DFT results

With HISS, we obtain for the (110) surface of K2GeF6 (space group Fm-3m) (8.7 Å film) an electron affinity χ of 1.5 eV.
Calculations on a 2D form of ordered GaTe<sub>0.5</sub>Se<sub>0.5</sub> (space group P3m1) (2-layer slab) with PBEsol+D3(BJ) (remark: doubtful) yield an electron affinity χ of 3.8 eV.
With HSE12s, we obtain for a neutral H vacancy (6-fold site) in a sheet of LaH2Cl (72-atom cell) an electron affinity χ of 3.8 eV.
With mBEEF, we obtain for the (100) surface of In2GaPSb2 (space group I-4m2) (8.7 Å film) an electron affinity χ of 4.1 eV.
With r²SCAN+D3(BJ), we obtain for a 2D form of Mo<sub>3</sub>S<sub>5</sub>Te (space group Cm) (1-layer) (remark: doubtful) an electron affinity χ of 3.8 eV.
Calculations on AuKSe(010) (space group Cmcm) (d<sub>slab</sub> = 12.2 Å) with optPBE-vdW yield an electron affinity χ of 2.7 eV.
With DFT (r2SCAN), we obtain for cotunnite HfO<sub>2</sub>(010) (space group Pnma) (d<sub>slab</sub> = 6.6 Å) an electron affinity χ of 2.9 eV. When HfO2 (phase not stated) is measured, the electron affinity is 2.5 eV.
With r²SCAN+rVV10, we obtain for CuLaS<sub>2</sub>(11-20) (space group P3m1) (d<sub>slab</sub> = 8.1 Å) an electron affinity χ of 2.3 eV.
Calculations on ordered In<sub>0.5</sub>Ga<sub>0.5</sub>Te(101) (space group I4/mcm) (d<sub>slab</sub> = 5.2 Å) with MGGAC yield an electron affinity χ of 4.2 eV.
With hybrid DFT (HSE06), we obtain for GaBP<sub>2</sub>(11-20) (space group P3m1) (d<sub>slab</sub> = 5.2 Å) an electron affinity χ of 5.0 eV.
Calculations on a slab model of the (010) surface of PbLi<sub>2</sub>O<sub>3</sub> (approximately 14 Å thick, with Cr on the outermost Pb sites) with HISS+SOC (remark: doubtful: this k-mesh is coarse for a metal) yield an electron affinity χ of 4.7 eV.
Calculations on Zn<sub>2</sub>Cd<sub>3</sub>S<sub>3</sub>Se<sub>2</sub>(100) (space group Imm2) (d<sub>slab</sub> = 8.1 Å) with DFT-PBEsol yield an electron affinity χ of 4.2 eV.